| compound | system | theory | energy of the highest occupied state referenced to the atom-side vacuum level [eV] | bottom empty electronic level, measured from the vacuum level on the side where the atom sits [eV] |
|---|---|---|---|---|
| Ru adatom on free-standing 1L 1H-MoS2 with one V_Mo point defect | initial adsorption site, periodic layer of 80 atoms per supercell | r²SCAN+rVV10 | -5.50 | -5.13 |